We ran PET-OMat-S (machine-learned potential) on the (110) surface of TiTaNb2N4 in P4mm (10.8 Å film) and found that its surface energy per unit area is 1.01 J/m².
We ran r²SCAN on the (110) Ag2CuAl4 surface in No. 44 (11.3 Å film) and found that its density of states within about 0.2 eV of the Fermi energy is 0.300 states/eV per atom.
When the (110) Ru2GeSn surface in No. 123 (8.7 Å film) is calculated with r²SCAN, the density of states within about 0.2 eV of the Fermi energy is 0.516 states/eV per atom.
When LiGdO2 in No. 62 is calculated with PBEsol+SOC, the magnetic moment per atom is 1.74 μB/atom.
When iridium substituting for niobium in KNbO3 in No. 38 (1 in 6) is calculated with r²SCAN, the total spin moment per cell is 2 μB and the max. atomic spin moment m_s is 0.830 μB.
When lead substituting for indium in TaNbIn in No. 107 (1 in 9) is calculated with HSE, the substitution energy E_sub is 0.28 eV.
When vanadium substituting for tin in SnPtO4 in No. 10 (1 in 4) is calculated with GGA-PBEsol, the substitution energy E_sub is -2.03 eV.
When Ga substituting for Si (3-fold site) in Yb3Si5 in P31m (1 in 15) is calculated with HSE (remark: doubtful: it includes the strain energy of another functional's geometry), the substitution energy E_sub is 0.16 eV.